Calculated properties

rev-vdW-DF2 gives F at a subsurface interstitial site of Si-terminated ZrSi2(021) (axes c < a < b, the most weakly bound atom of an adsorbed layer of 9.8 F atoms/nm² (6 per cell), with the others left on the surface, most stable site 2.58 to 5.16 Å deep) a vibrational frequency of F in the fixed host (lowest of three modes) of 184 cm⁻¹, a vibrational frequency of F in the fixed host (middle of three modes) of 281 cm⁻¹ and a vibrational frequency of F in the fixed host (highest of three modes) of 491 cm⁻¹.